First-principles data

- CrFeCl4 [Cm]: rev-vdW-DF2 a-axis lattice constant 6.296 Å, lattice parameter b 3.458 Å, unit-cell parameter c 11.60 Å, ρ 3.285 g/cm3, ⟨dNN⟩ 2.417 Å, lattice angle β of the conventional cell 92.94 °
- cesium titanium chloride (CsTiCl3) [P6_3/mmc], -1.5% biaxial (0001) strain at constant perpendicular cell length: GGA-PBE (remark: doubtful: the k-mesh, or the interpolation on it, may be too coarse) magnetization M 0.23 μB per atom